DFT results

Crystal	System	Theory	Remark	Result
bond scission of adsorbed BH₃ that gives BH₂* and H* on nickel (111)	-	harmonic transition-state theory on r²SCAN+rVV10//rev-vdW-DF2	the same calculation in rev-vdW-DF2 missed its lab check on barriers	log10 of the forward rate constant in s⁻¹ at 200 °C 10.3; log10 of the forward rate constant in s⁻¹ at 300 °C 10.9; log10 of the forward rate constant in s⁻¹ at 400 °C 11.3; log10 of the reverse rate constant in s⁻¹ at 300 °C, per site at unit coverages 10.9; log10 of the reactive sticking coefficient at 300 °C 0.0
CH₂C(N)CH₂O on Cu(111)	-	optB88-vdW//rev-vdW-DF2	the same calculation in rev-vdW-DF2 missed its lab check	formation energy referenced to gas-phase CH₄, NH₃, H₂O and H₂ 4.71 eV
monoclinic P21/c HfO₂ with 6.25% cation-site Al doping and 1.56% of O sites vacant for charge compensation	zero stress, one Hf₃₀Al₂O₆₃ special quasirandom structure (SQS)	HSE06 on r²SCAN+rVV10 geometries	not checked against measurements	calculated bandgap (counting any defect levels) 5.66 eV
gas-phase ligand exchange between SiHCl₃ and SiH₂I₂ to form SiCl₃I and SiH₃I	-	ωB97M-V//ωB97X-D3(BJ)	not checked against measurements	enthalpy of reaction at 298 K 7.6 kJ/mol; Gibbs free energy of reaction at 100 °C and 1 bar 9.8 kJ/mol; Gibbs free energy of reaction at 200 °C and 1 bar 10.3 kJ/mol; Gibbs free energy of reaction at 300 °C and 1 bar 10.8 kJ/mol; Gibbs free energy of reaction at 400 °C and 1 bar 11.3 kJ/mol